formula & space group & functional & energy of mixing ΔE_mix (reference states: In2GaAlSe6 and In2GaAlS6, both in space group R3) [meV per atom] \\
\hline
In2GaAlSe3S3 & No. 1 & DFT (PBE) & 10.55 \\